DFT results

* alpha-Al2O3 in R-3c, interstitial Ni, charge +3, spin 1/2, about Ci symmetry, nucleus: Al with 6 O at 1.82 to 2.06 Å, 3.72 Å from the atom with the most spin, mean of 2 alike: PBEsol on HSE06 geometries (remark: the isotropic part lacks core polarization) isotropic ²⁷Al HFCC 4.64 MHz, ²⁷Al anisotropic hyperfine constant b (A∥ = a + 2b) 1.08 MHz
* wurtzite AlN, substitutional Ca on the Al site next to an interstitial H atom, charge +1, spin 1/2, about C1 symmetry, nucleus: Al with 4 N at 1.86 to 1.90 Å, 1.9 Å from the atom with the most spin: r²SCAN on HSE06 geometries (remark: the isotropic part lacks core polarization) isotropic ²⁷Al HFCC -26.7 MHz, ²⁷Al anisotropic hyperfine constant b (A∥ = a + 2b) 0.61 MHz